DFT results

Q: What does r2SCAN give for V6Cr5Ru (Immm)?
A: The ħω_p is 5.04 eV, the r.m.s. Fermi speed is 4.12 ×10⁵ m/s, the bulk resistivity × electron mean free path is 9.21 ×10⁻¹⁶ Ω m², the min. plasma freq. is 4.64 eV, the largest principal plasma frequency is 5.63 eV and the product of resistivity and electron mean free path along the most favourable axis is 7.52 ×10⁻¹⁶ Ω m².